Formula  Space group  System  Method  Result
Ba6Pt2Au  P-31m  Y substituting for Ba, 1 in 18  DFT (r2SCAN)  density of states within about 0.4 eV of the Fermi level 0.701 states/eV per atom
ZrNb2CN2  P-3m1  -  HSE03+SOC  density of states within about 0.4 eV of the Fermi level 0.324 states/eV per atom
Ga5N2As3  C2  neutral N vacancy, 30-atom cell  DFT-PBEsol  density of states within about 0.4 eV of the Fermi level 0.103 states/eV per atom
AuZn  P2_13, no. 198  neutral hydrogen in an interstitial position, 32-atom supercell  WC  density of states within about 0.4 eV of the Fermi level 0.204 states/eV per atom
V4CoRu3  Im-3m, no. 229  -  DFT-PBEsol  density of states within about 0.4 eV of the Fermi level 1.331 states/eV per atom; spin polarisation near the Fermi level 17.84 %; shear modulus (Hill average) 85.82 GPa; Young's modulus (Hill average) 231.8 GPa; highest zone-centre vibration of the computed cell 287.6 cm⁻¹; largest spin moment on one atom 1.385 μB
Zr3VTe8  R-3m, no. 166  -  DFT (LDA)  density of states within about 0.4 eV of the Fermi level 0.516 states/eV per atom; spin polarisation near the Fermi level 41.01 %; largest spin moment on one atom 1.749 μB
Au12Ag3Ga  P4/mmm, no. 123  -  DFT-PBEsol  density of states within about 0.4 eV of the Fermi level 0.318 states/eV per atom
La6As2SbBi3  P-1, no. 2  -  vdW-DF2  density of states within about 0.4 eV of the Fermi level 0.189 states/eV per atom
Nb3S4  P6_3/m, no. 176  copper on the niobium site, 1/12 substitution  DFT (r2SCAN)  density of states within about 0.4 eV of the Fermi level 0.363 states/eV per atom
double perovskite Ba2LiOsO6  -  -  DFT (r2SCAN)  density of states within about 0.4 eV of the Fermi level 0.546 states/eV per atom
MgCdCu2O4  Cmmm, no. 65  -  DFT (LDA)  density of states within about 0.4 eV of the Fermi level 0.384 states/eV per atom
Pt2Te3  R-3c, no. 167  neutral interstitial tellurium, 30-atom supercell  DFT (r2SCAN)  density of states within about 0.4 eV of the Fermi level 0.497 states/eV per atom